cubic thallium hexachlorostannate (Fm-3m, cubic), (1 1 1) facet, 11.9 Å film by DFT-LDA → theoretical band gap 1.99 eV